DFT results

According to DFT (PBE), the (11-20) surface of rhombohedral HfSiC2 (R3m, no. 160) (8.3 Å thick) has a mean nearest-neighbour distance of 1.939 Å, a separation of the film's two opposite outermost atomic planes of 6.967 Å and a minimum interatomic distance of 1.815 Å.
According to DFT (PBEsol), the (100) surface of C54 titanium digermanide (6.2 Å thick) has a mean nearest-neighbour distance of 2.543 Å, a separation of the film's two opposite outermost atomic planes of 5.058 Å and a minimum interatomic distance of 2.506 Å.
According to DFT (PBE), the (11-20) surface of trigonal InAl2Sb3 (P3m1, no. 156) (4.5 Å thick) has a mean nearest-neighbour distance of 2.682 Å, a separation of the film's two opposite outermost atomic planes of 3.130 Å and a minimum interatomic distance of 2.646 Å.
At the DFT-LDA level, the (0001) surface of trigonal tellurium (17.9 Å thick) shows a mean nearest-neighbour distance of 3.028 Å, a separation of the film's two opposite outermost atomic planes of 15.34 Å and a minimum interatomic distance of 3.015 Å.
At the DFT (PBEsol) level, the (100) surface of WGeSi (Cmcm) (4.6 Å film) shows a mean nearest-neighbour distance of 2.561 Å, a separation of the film's two opposite outermost atomic planes of 2.911 Å and a minimum interatomic distance of 2.514 Å.
According to DFT (PBEsol), the (111) surface of Cu2O (Pn-3m) (7.3 Å film) has a mean nearest-neighbour distance of 1.830 Å, a separation of the film's two opposite outermost atomic planes of 6.181 Å and a minimum interatomic distance of 1.813 Å.
At the DFT (PBEsol) level, the (001) surface of rock-salt indium mononitride (Fm-3m, no. 225) (4.7 Å thick) shows a mean nearest-neighbour distance of 2.295 Å, a separation of the film's two opposite outermost atomic planes of 2.320 Å and a minimum interatomic distance of 2.295 Å.
At the r2SCAN+D3(BJ) level, an atomically thin sheet of monoclinic Hf2ZrS4Se2 (C2/m, no. 12) (2L) shows a mean nearest-neighbour distance of 2.565 Å, a vertical distance between the top and bottom atoms of 9.195 Å and an average spacing between adjacent layers of 6.011 Å.
According to DFT (PBEsol), the (10-10) surface of rhombohedral dialuminum trisulfide (Al2S3) (R-3c, no. 167) (5.2 Å thick) has a mean nearest-neighbour distance of 2.196 Å, a separation of the film's two opposite outermost atomic planes of 5.541 Å and a minimum interatomic distance of 2.123 Å.
At the DFT (PBE) level, the (110) surface of β-trilithium antimonide (9.3 Å thick) shows a mean nearest-neighbour distance of 2.718 Å, a separation of the film's two opposite outermost atomic planes of 7.183 Å and a minimum interatomic distance of 2.691 Å.
According to DFT (PBEsol), the (010) surface of PdNiSi2 (Pmn21) (5.4 Å film) has a mean nearest-neighbour distance of 2.326 Å, a separation of the film's two opposite outermost atomic planes of 4.207 Å and a minimum interatomic distance of 2.259 Å.
At the DFT-LDA level, a (100) surface slab of manganese monophosphide (MnP) (~8 Å thick, outermost P replaced by Te) shows a mean nearest-neighbour distance of 2.301 Å, a vertical distance between the top and bottom atoms of 8.846 Å and a nearest-neighbour distance from a substitution site to the rest of the slab of 2.663 Å.
At the DFT (PBEsol) level, the (010) surface of orthorhombic Y2Al2GeSi (Amm2, no. 38) (6.0 Å thick) shows a mean nearest-neighbour distance of 2.719 Å, a separation of the film's two opposite outermost atomic planes of 4.154 Å and a minimum interatomic distance of 2.617 Å.
At the DFT (PBEsol) level, the (010) surface of MoAg (P21/m) (10.2 Å film) shows a mean nearest-neighbour distance of 2.544 Å, a separation of the film's two opposite outermost atomic planes of 8.451 Å and a minimum interatomic distance of 2.352 Å.
According to DFT (PBEsol), the (010) surface of brannerite-type CdV2O6 (C2/m) (7.1 Å film) has a mean nearest-neighbour distance of 1.759 Å, a separation of the film's two opposite outermost atomic planes of 5.773 Å and a minimum interatomic distance of 1.635 Å.
At the DFT (PBEsol) level, the (11-20) surface of hexagonal KNbS2 (P63/mmc, no. 194) (6.8 Å thick) shows a mean nearest-neighbour distance of 2.556 Å, a separation of the film's two opposite outermost atomic planes of 6.448 Å and a minimum interatomic distance of 2.362 Å.
At the DFT (PBE) level, the (10-10) surface of 2H-gallium(III) antimonide (15.2 Å thick) shows a mean nearest-neighbour distance of 2.664 Å, a separation of the film's two opposite outermost atomic planes of 13.22 Å and a minimum interatomic distance of 2.605 Å.
According to DFT (PBEsol), the (100) surface of orthorhombic TiGeSi (Fdd2, no. 43) (7.3 Å thick) has a mean nearest-neighbour distance of 2.513 Å, a separation of the film's two opposite outermost atomic planes of 6.263 Å and a minimum interatomic distance of 2.487 Å.
According to DFT (PBEsol), the (010) surface of orthorhombic Y2Sc3N5 (Immm, no. 71) (9.3 Å thick) has a mean nearest-neighbour distance of 2.219 Å, a separation of the film's two opposite outermost atomic planes of 7.132 Å and a minimum interatomic distance of 2.145 Å.
At the DFT (PBE) level, a (100) film of Pt2GeSi (about 8 Å thick ({110} on the underlying tetragonal axes), with Sn for the outermost Ge) shows a mean nearest-neighbour distance of 2.491 Å, a vertical distance between the top and bottom atoms of 6.555 Å and a nearest-neighbour distance from a substitution site to the rest of the slab of 2.612 Å.
At the DFT (PBE) level, the (11-20) surface of rhombohedral MoSiC2 (R3m, no. 160) (7.8 Å thick) shows a mean nearest-neighbour distance of 1.895 Å, a separation of the film's two opposite outermost atomic planes of 6.488 Å and a minimum interatomic distance of 1.813 Å.
According to DFT (PBEsol), the (010) surface of orthorhombic ordered InBr0.5I0.5 (Amm2, no. 38) (11.6 Å thick) has a mean nearest-neighbour distance of 3.020 Å, a separation of the film's two opposite outermost atomic planes of 9.468 Å and a minimum interatomic distance of 2.793 Å.
At the DFT (PBEsol) level, the (111) surface of cubic elemental iron (Fe) (Fm-3m, no. 225) (13.8 Å thick) (remark: doubtful) shows a mean nearest-neighbour distance of 2.365 Å, a separation of the film's two opposite outermost atomic planes of 11.67 Å and a minimum interatomic distance of 2.336 Å.
According to DFT (PBE), the (100) surface of orthorhombic magnesium orthostannate (Mg2SnO4) (Pbam, no. 55) (10.4 Å thick) has a mean nearest-neighbour distance of 2.016 Å, a separation of the film's two opposite outermost atomic planes of 9.895 Å and a minimum interatomic distance of 1.949 Å.